r²SCAN predicts that an O atom (bonded to 2 In and 1 Ga at 1.81 to 2.20 Å) in amorphous InGaZnO4 (cooled at 3 K/ps) (defect-free, quenched sample 4) (remark: such values missed their lab check; a learned potential made the glass) has a ¹⁷O NMR quadrupolar coupling parameter C_Q of 3.60 MHz and an asymmetry parameter of the nuclear quadrupole interaction of 0.67.